Calculated properties

GaN, missing Ga atom adjacent to a missing N atom, charge +2, spin 1, about Cs symmetry, nucleus: Ga with 4 N at 1.89 to 1.98 Å, 3.29 Å from the atom with the most spin, mean of 2 alike / HSE06 (remark: the isotropic part lacks core polarization) / ⁶⁹Ga A-tensor eigenvalue of least magnitude: -9.82 MHz / intermediate-magnitude principal value of the ⁶⁹Ga hyperfine tensor: -10.5 MHz / ⁶⁹Ga principal hyperfine coupling constant (largest in magnitude): -11.0 MHz